WC predicts that ReIr3 (P63/mmc, No. 194) has a computed electronic band gap of 0.0 eV.